r²SCAN shifted to the HSE06 gap predicts that chalcopyrite AgAlS2 has a photon energy at which the direct absorption coefficient reaches 1 μm⁻¹ of 3.35 eV, a calculated optical absorption onset relative to Eg of 0.19 eV, a photon energy at which the direct absorption coefficient reaches 10 μm⁻¹ of 4.55 eV, a direct absorption coefficient at 589 nm of 0.00 per μm and an ideal solar cell efficiency for a 0.5 μm thick absorber with direct absorption only of 2.2 %.
r²SCAN shifted to the HSE06 gap gives trigonal Sr3Ga3NbSi2O14 (space group P321, #150) a photon energy at which the direct absorption coefficient reaches 1 μm⁻¹ of 5.43 eV, a calculated optical absorption onset relative to Eg of 0.08 eV, a photon energy at which the direct absorption coefficient reaches 10 μm⁻¹ of 5.45 eV, a direct absorption coefficient at 589 nm of 0.00 per μm and an ideal solar cell efficiency for a 0.5 μm thick absorber with direct absorption only of 0.0 %.
r²SCAN shifted to the HSE06 gap predicts that trigonal Ba3SrNb2O9 (space group P-3m1, #164) has a photon energy at which the direct absorption coefficient reaches 1 μm⁻¹ of 4.63 eV, a calculated optical absorption onset relative to Eg of 0.19 eV, a photon energy at which the direct absorption coefficient reaches 10 μm⁻¹ of 4.97 eV, a direct absorption coefficient at 589 nm of 0.00 per μm and an ideal solar cell efficiency for a 0.5 μm thick absorber with direct absorption only of 0.0 %.
r²SCAN+rVV10 shifted to the HSE06 gap predicts that C16H15NOS (space group P1) has a photon energy at which the direct absorption coefficient reaches 1 μm⁻¹ of 3.06 eV, a calculated optical absorption onset relative to Eg of 0.20 eV, a photon energy at which the direct absorption coefficient reaches 10 μm⁻¹ of 3.31 eV, a direct absorption coefficient at 589 nm of 0.00 per μm and an ideal solar cell efficiency for a 0.5 μm thick absorber with direct absorption only of 3.4 %.
r²SCAN+U shifted to the HSE06 gap predicts that Li2MnO2F (space group P-1) has a photon energy at which the direct absorption coefficient reaches 1 μm⁻¹ of 3.52 eV, a calculated optical absorption onset relative to Eg of 0.06 eV, a photon energy at which the direct absorption coefficient reaches 10 μm⁻¹ of 5.14 eV, a direct absorption coefficient at 589 nm of 0.00 per μm and an ideal solar cell efficiency for a 0.5 μm thick absorber with direct absorption only of 1.2 %.
r²SCAN+rVV10 shifted to the HSE06 gap gives monoclinic C7H4O3S (space group P2_1/c, #14) a photon energy at which the direct absorption coefficient reaches 1 μm⁻¹ of 4.24 eV, a calculated optical absorption onset relative to Eg of 0.00 eV, a photon energy at which the direct absorption coefficient reaches 10 μm⁻¹ of 4.28 eV, a direct absorption coefficient at 589 nm of 0.00 per μm and an ideal solar cell efficiency for a 0.5 μm thick absorber with direct absorption only of 0.0 %.
r²SCAN shifted to the HSE06 gap+SOC gives monoclinic Rb3IrF6 (space group C2/m, #12) a photon energy at which the direct absorption coefficient reaches 1 μm⁻¹ of 7.65 eV, a calculated optical absorption onset relative to Eg of 3.33 eV, a photon energy at which the direct absorption coefficient reaches 10 μm⁻¹ of 8.91 eV, a direct absorption coefficient at 589 nm of 0.00 per μm and an ideal solar cell efficiency for a 0.5 μm thick absorber with direct absorption only of 0.0 %.
r²SCAN shifted to the HSE06 gap gives rhombohedral KCa3SbO6 (space group R-3c, #167) a photon energy at which the direct absorption coefficient reaches 1 μm⁻¹ of 5.11 eV, a calculated optical absorption onset relative to Eg of 0.31 eV, a photon energy at which the direct absorption coefficient reaches 10 μm⁻¹ of 5.89 eV, a direct absorption coefficient at 589 nm of 0.00 per μm and an ideal solar cell efficiency for a 0.5 μm thick absorber with direct absorption only of 0.0 %.
r²SCAN+U shifted to the HSE06 gap predicts that monoclinic Ba2Co(OH)6 (space group P2_1/c, #14) has a photon energy at which the direct absorption coefficient reaches 1 μm⁻¹ of 5.68 eV, a calculated optical absorption onset relative to Eg of 0.91 eV, a photon energy at which the direct absorption coefficient reaches 10 μm⁻¹ of 6.40 eV, a direct absorption coefficient at 589 nm of 0.00 per μm and an ideal solar cell efficiency for a 0.5 μm thick absorber with direct absorption only of 0.0 %.
r²SCAN+U shifted to the HSE06 gap predicts that trigonal SrCaCoF6 (space group P-31c, #163) has a photon energy at which the direct absorption coefficient reaches 1 μm⁻¹ of 7.81 eV, a calculated optical absorption onset relative to Eg of 2.55 eV, a photon energy at which the direct absorption coefficient reaches 10 μm⁻¹ of 8.22 eV, a direct absorption coefficient at 589 nm of 0.00 per μm and an ideal solar cell efficiency for a 0.5 μm thick absorber with direct absorption only of 0.0 %.
r²SCAN shifted to the HSE06 gap gives monoclinic CaSi7N10 (space group Pc, #7) a photon energy at which the direct absorption coefficient reaches 1 μm⁻¹ of 5.65 eV, a calculated optical absorption onset relative to Eg of 0.56 eV, a photon energy at which the direct absorption coefficient reaches 10 μm⁻¹ of 6.03 eV, a direct absorption coefficient at 589 nm of 0.00 per μm and an ideal solar cell efficiency for a 0.5 μm thick absorber with direct absorption only of 0.0 %.
r²SCAN shifted to the HSE06 gap gives triclinic Cs2CdCr4O14·2H2O (space group P-1, #2) a photon energy at which the direct absorption coefficient reaches 1 μm⁻¹ of 4.23 eV, a calculated optical absorption onset relative to Eg of 0.05 eV, a photon energy at which the direct absorption coefficient reaches 10 μm⁻¹ of 4.37 eV, a direct absorption coefficient at 589 nm of 0.00 per μm and an ideal solar cell efficiency for a 0.5 μm thick absorber with direct absorption only of 0.0 %.